## Pd cluster with 6 atoms on Ir(111), lowest-energy structure found, unreacted with the surface
r2SCAN+rVV10 results
remark: this method missed its lab check; a larger cell may hold a lower, longer shape; this method wrongly makes the bulk metal magnetic
energy per atom relative to the bulk metal: 0.12 eV

## bare Cu2O(111), surface O atom (bonded to 3 Cu, and to Zn of the adsorbate; 0.3 Å below the adsorbate-free surface's top heavy atom) beside reacted ZnEt2 (split into C2H5Zn (on Cu and O) and C2H5O (with O from the slab, with no bond to the surface)), coverage 0.81 per nm²
r2SCAN ΔSCF on r2SCAN+rVV10 geometries results
remark: its lab check passed, but had no case like this; another termination may be more stable; the surface is metastable, as it has a lower form; includes a rearrangement of the slab; other products may be lower
core-level O 1s binding energy (from the vacuum level of the adsorbate-free surface, calibrated to one measured line): 535.52 eV
core-level O 1s binding-energy shift (relative to the substrate's own line): -0.21 eV
initial-state part of the O 1s shift (relative to the substrate's own line): -0.28 eV
final-state (screening) part of the O 1s shift (relative to the substrate's own line): 0.07 eV

## addition reaction MoOCl₄ + HBr → Mo(OH)BrCl₄ in the gas phase
transition-state theory with Eckart tunneling on PBE0-D3(BJ)//ωB97X-D3(BJ) results
remark: not checked against measurements; may be far slower at low pressure
log10 of the rate constant in cm³ molecule⁻¹ s⁻¹ (100 °C, high-pressure limit): -26.0
log10 of the rate constant in cm³ molecule⁻¹ s⁻¹ (200 °C, high-pressure limit): -23.4
log10 of the rate constant in cm³ molecule⁻¹ s⁻¹ (300 °C, high-pressure limit): -21.6
log10 of the rate constant in cm³ molecule⁻¹ s⁻¹ (400 °C, high-pressure limit): -20.3

## MoS₂ monolayer, etch step O3(g) → O (on 1 S) + O2 (near the surface, with no covalent bond to it) (O3 breaking its O-O bond), lateral cell area of 1.40 nm²
rev-vdW-DF2//r2SCAN+rVV10 results
remark: not checked against measurements; its electronic state is in doubt
reaction energy (from the separated reactants to the product): -1.96 eV

## interstitial O atom in the vicinity of the a-ZrO₂/a-Al₂O₃ interface, in a-ZrO₂, 4.4 Å from interface 2, nearest neighbours 2 O + 1 Zr (q = +2) and 3 Zr (q = -2)
HISS results
remark: one site in one model; a metastable level in HSE06; includes a wider rearrangement of the stack; the defect moves or rebonds away from this site; its depth differs with its charge; the same calculation in HSE06 missed its lab check
transition level above valence band of amorphous ZrO2 (-1/-2): 2.09 eV

## SnO₂ glass, reaction Sn-O + H2O → Sn-OH + H-O of one molecule with one Sn-O bond, pristine site before the molecule arrives: 1.97 Å Sn–O bond selected for low product energy, Sn coordinated by 5 O, leaving O by 2 Sn, angle to the bond 142°
r2SCAN+rVV10 results
remark: a learned potential made the glass
Bader charge of the attacked Sn: 2.50 e
Bader charge of the leaving O: -1.26 e

## bare (110)-oriented tungsten surface, ordered monolayer of the carboxylic acid C12H22O2 (R-COOH → RCOO* + ½ H2, R = undec-10-enyl), grafting density 3.54 molecules/nm², 1 per simulation cell
rev-vdW-DF2 results
remark: not checked against measurements; a carboxylate has bent over, and binds through its carbon too
reaction energy per molecule (from the uncoated surface and the gas, negative if favourable): -3.13 eV
reaction energy per area (from the uncoated surface and the gas, negative if favourable): -11.1 eV/nm²

## hexagonal Ta₂AlC (space group P6₃/mmc), N trapped at a vacancy of C, N at a site neighboring 6 Ta
r2SCAN results
vibrational energy ħω of N in the fixed host (lowest of three modes): 65 meV
vibrational energy ħω of N in the fixed host (middle of three modes): 67 meV
vibrational energy ħω of N in the fixed host (highest of three modes): 67 meV

## substitutional F at the O site in a-InGaZnO with In:Ga:Zn = 2:2:1, 3-fold O site, pre-defect bonds to In of 2.05/2.13/2.16 Å
HSE06 results
remark: a learned potential made the glass; not checked against measurements; one site in one model; includes a lasting rearrangement of the glass
transition level below conduction band (+1/-1): -0.25 eV

## low-density amorphous structure of InGaZnO₄ at 5.24 grams per cubic centimetre, O atom (bonded to 1 In and 2 Ga; 2.51 Å from the defect) at an O vacancy holding one H (charge -1; as H on metal; the missing O was bonded to 1 In, 1 Ga and 1 Zn; nearest metals Ga at 1.5 Å, Zn at 1.7 Å, In at 2.3 Å, Zn at 3.0 Å and Zn at 3.3 Å)
LAK on r2SCAN geometries results
remark: such values missed their lab check; a learned potential made the glass; it may ionize in a larger cell; metals trap two of the electrons, and in HSE06 such forms are almost never as stable as charge +1
quadrupole coupling C_Q of ¹⁷O: 5.68 MHz

## C-on-O substitutional defect near the amorphous HfO₂/amorphous InGaZnO₄ heterointerface, 3.1 Å into the a-InGaZnO₄ from interface 1
TASK results
remark: one site in one model; a metastable level in HSE06; the glass itself may hold the carrier; includes a wider rearrangement of the stack; its depth differs with its charge; the same calculation in HSE06 missed its lab check
transition level above valence band of amorphous InGaZnO4 (+4/+3): 2.27 eV
transition level above valence band of amorphous InGaZnO4 (+3/+2): 2.07 eV

## a Si vacancy with added 2 H near the interface of pseudomorphic Si0.75Ge0.25 on Si(001), 3.4 Å into the Si from interface 1
TASK results
remark: one site in one model; one charge is only metastable; the same calculation in HSE06 missed its lab check
transition level above valence band of Si0.75Ge0.25 (+2/+1): -0.48 eV
transition level above valence band of Si0.75Ge0.25 (+1/0): -0.38 eV
transition level above valence band of Si0.75Ge0.25 (-1/-2): 1.02 eV

## amorphous In-Ga oxide (In:Ga = 1:1), O atom (bonded to 1 In and 2 Ga; 2.69 Å from the defect) at an O vacancy with one H 3.2 Å away (charge -1; as H on metal; the missing O was bonded to 3 In and 1 Ga; the metals nearest to the vacant site are Ga at 1.7 Å, In at 1.8 Å, In at 2.5 Å, Ga at 3.6 Å and Ga at 3.7 Å)
r2SCAN results
remark: not checked against measurements; a learned potential made the glass; metals trap two of the electrons, and in HSE06 such forms are almost never as stable as charge +1; without the cell's charged background, about 0.2 eV higher per unit of positive charge; with the core hole its sign may differ
initial-state O 1s binding-energy shift (relative to its element's mean in the defect-free film): 0.26 eV
initial-state O 1s binding-energy shift (relative to the same atom without the defect): 0.26 eV

## cubic silicon (Si) (space group Fd3̄m), interstitial Ge at the perfect screw dislocation, Burgers vector 1/2⟨110⟩, line along ⟨110⟩, core structure: glide set, reconstructed with a double period, one defect per 15.4 Å of line
HSE06 on r2SCAN geometries results
remark: the same calculation in r2SCAN missed its lab check
binding energy to the dislocation (positive if they attract, Fermi level 0.22 eV above the valence band): 2.01 eV
binding energy to the dislocation (positive if they attract, Fermi level 0.95 eV above the valence band): 2.96 eV

## interfacial Si dangling bond (O₂Si back-bonds) at the Si(110)/SiO₂ interface, 1.4 Å into the amorphous SiO2 from interface 1, total charge 0, reaction: Si-H + NH3 → Si-NH2 + H2
r2SCAN results
remark: one path at one site in one model; an end point may not be fully relaxed; not checked against measurements
energy of the final state relative to the neutral passivated site alone and NH3 in the gas: -0.39 eV

## the reaction Pt(Cp)* → Pt* + (Cp)* on Pt(111)
harmonic transition-state theory on r2SCAN+rVV10//rev-vdW-DF2 results
remark: the same calculation in rev-vdW-DF2 missed its lab check on barriers
log10 of the forward rate constant in s⁻¹ (200 °C): 8.2
log10 of the forward rate constant in s⁻¹ (300 °C): 8.7
log10 of the forward rate constant in s⁻¹ (400 °C): 9.0
log10 of the backward rate constant in s⁻¹ (300 °C, per site at unit coverages): 8.7

## BaTiO3 (space group P4mm), tetragonal perovskite structure, in tension along [101], other stresses relaxed
r2SCAN results
remark: in r2SCAN the structure is unstable, or nearly so, even before it's strained; past the peak, where the crystal may have given way
distance between the Ti-O neighbours that the load stretches most (at 12.8% tensile strain): 3.023 Å

## aluminum nitride (AlN), C–Mg complex (C(N)–Mg(Al)), charge 0, spin 1, about Cs symmetry, nucleus: N with 3 Al at 1.84 to 1.87 Å and 1 Mg at 1.99 Å, 3.33 Å from the atom with the most spin, mean of 2 alike
DD-PBE0 on HSE06 geometries results
remark: the ground state is unsure
isotropic ¹⁴N hyperfine coupling a: 1.56 MHz
axial ¹⁴N hyperfine coupling b (A∥ = a + 2b): 1.16 MHz
quadrupole coupling eQVzz/h of ¹⁴N: -0.48 MHz
net spin on the atom (in its Voronoi cell): 0.040 electrons

## the reaction HCOOH* + F* → HCOO* + HF* on Ru(0001) precovered with 11.8 F per nm², 1.02 nm² cell
harmonic transition-state theory on rev-vdW-DF2 results
remark: this method missed its lab check on clean surfaces' barriers; an adsorbed state may be short-lived; only an estimate, as no saddle converged
log10 of the backward rate constant in s⁻¹ (300 °C, per site at unit coverages): 3.2

## the reaction SiH2Cl* → SiHCl* + H* on Si/Ti-terminated C54-TiSi2(131) (axes a < b < c)
harmonic transition-state theory on RPBE//rev-vdW-DF2 results
log10 of the forward rate constant in s⁻¹ (200 °C): 10.2
log10 of the forward rate constant in s⁻¹ (300 °C): 10.8
log10 of the forward rate constant in s⁻¹ (400 °C): 11.2
log10 of the backward rate constant in s⁻¹ (300 °C, per site at unit coverages): 9.5

## amorphous SiO₂ surface with 4.1 OH groups per nm², band of the O-H stretch of hydrogen-bonded OH bonded to Si (one mode per cell) at the reacting site after the step O-H* + O-HfBr3* → (O)2HfBr2* + HBr (earlier: HfBr4 binds at O-H and loses Br as HBr), lateral cell size 1.5 nm²
PBEsol results
remark: one small patch, and a learned potential made the glass; the product may have lower forms
mean length of the stretching bonds: 0.989 Å

## added oxygen atom in amorphous Ta₅₀N₃₂O₁₈, single cell, lowest-energy site, Ta neighbors at 2.05, 2.12, 2.14 and 2.21 Å
r2SCAN results
remark: a most stable site has a host atom moved to another place, and a lower one may have been missed; a learned potential made the glass
Bader charge of O: -1.30 e
rough partial volume of O: 3.1 Å³
largest displacement of a host atom (one of N): 2.83 Å

## clean AlAs(110), reaction GaCl3(g) → GaCl2* + Cl* (dissociative adsorption; GaCl2 goes to the As atom and Cl to the Al atom) at two bonded surface atoms (bare Al and bare As), 1.36 nm² cell
r2SCAN+rVV10 results
remark: its k-points omit Γ, so the gap may be too wide
highest occupied level of the slab (before the step, relative to vacuum): -5.81 eV
lowest unoccupied level of the slab (before the step, relative to vacuum): -3.96 eV

## Si2N2O (space group Cmc21), P on Si's site next to P on Si's site, charge +1, spin 1/2, about C1 symmetry, nucleus: P with 1 O at 1.50 Å and 3 N at 1.66 Å, part of the defect, 3.44 Å from the atom with the most spin
DD-PBE0 on HSE06 geometries results
remark: this charge is never the stable one
net spin on the atom (in its Voronoi cell): 0.012 electrons